Simulation summary

ordered Al$_{0.75}$Ga$_{0.25}$Se (#97), under an applied pressure of 3 GPa | GGA-PBEsol | V/N 21 Å^3/atom